| Formula | Case | Theory | Remark | Energy of the Zn–vacancy complex on Rh sites above the most stable Zn configuration there [eV] |
|---|---|---|---|---|
| lateral Zn diffusion within the coincidence-lattice interface of Rh(111) on Ti-terminated TiN(111) | commensurate 16:13 interface supercell, rotated 13.9°, TiN strained -0.4%/-0.4% | DFT-r2SCAN | this method missed its lab check; an idealized interface; metastable, as the host can rebuild around the defect | 1.39 |